Computed values

antipolar Pbca HfO2 (001) slab in vacuum (6 cation layers), a × b × c = 10.0 × 5.2 × 5.0 Å for indexing, unterminated, 1 La_Hf and 1 H_i in a 52 Å² surface cell, dopants in the sub-surface cation layer | r2SCAN+rVV10 (remark: not checked against measurements; includes a move of the H to the surface) | solution energy (taking up hexagonal La2O3 and H2O and giving off monoclinic HfO2): -0.710 eV per La | change on doping in the vacuum-level step (face near the dopants minus far face): -0.99 eV
HfO2 (Pca21), Mg on Hf's site next to Zr on Hf's site, in its lowest form at each charge | DD-r2SCAN (remark: its two charges lie on unlike sites or axes; not checked against measurements) | transition level above valence band (0/-2): 1.69 eV | pressure coefficient of the transition level's height above the valence band (0/-2): 0 meV/GPa | pressure coefficient of the transition level's depth below the conduction band (0/-2): 11 meV/GPa
amorphous Ga-Zn-O with Ga:Zn = 1:1, Ga atom (bonded to 5 O at 1.81 to 2.03 Å), quenched, defect-free, sample ID 3 | HSE06 on r2SCAN geometries (remark: such values missed their lab check; a learned potential made the glass) | quadrupole coupling C_Q of ⁷¹Ga: -18.6 MHz
HfN (Fm-3m), I trapped at a vacancy of N, I next to 6 Hf and 12 N, including the vacancy's formation, I taken from I2 gas, removed N referred to the pure element | PBEsol on rescaled r2SCAN geometries (remark: not checked against measurements; the small cell strains the trapped impurity, raising its energy) | solution energy (without zero-point energy): 11.10 eV | solution energy (with zero-point energy from r2SCAN): 11.14 eV
gaseous OsF2, name: osmium difluoride | G0W0@ωB97X-D3(BJ)//ωB97X-D3(BJ) (remark: not checked against measurements) | binding energy of occupied level 1 (counted from the highest, with levels of like energy grouped): 9.3 eV | binding energy of occupied level 2 (counted from the highest, with levels of like energy grouped): 10.5 eV | binding energy of occupied level 3 (counted from the highest, with levels of like energy grouped): 10.9 eV | binding energy of occupied level 4 (counted from the highest, with levels of like energy grouped): 11.4 eV | binding energy of occupied level 5 (counted from the highest, with levels of like energy grouped): 12.3 eV | binding energy of occupied level 6 (counted from the highest, with levels of like energy grouped): 14.2 eV
single H atom adsorbed on Al(110) | r2SCAN+rVV10 | distance to the nearest Al atom (at its lowest site): 1.60 Å | height above the clean surface's outermost atom (at its lowest site): 1.83 Å | Bader charge (at its lowest site): -0.73 e | magnitude of its Hirshfeld spin moment (at its lowest site): 0.00 μB
ordered Hf0.5Zr0.5O2 (Pc), Sb_Hf, net magnetization 1 μB (q = 0), 0 μB (q = -1) | HSE06 (remark: one charge is never the lowest (negative U); such energies were too low in their lab check) | vertical emission energy if radiative (electron capture at charge 0): 1.53 eV | vertical photoionization energy (electron release from charge -1): 3.85 eV
reaction cyclo[CH2CH2CH2CH2CH]* → cyclo[CH2CH2CH2CHCH]* + H* on Mo/N-terminated β-Mo2N(001) | RPBE//rev-vdW-DF2 | activation barrier from the adsorbed reactant: 0.65 eV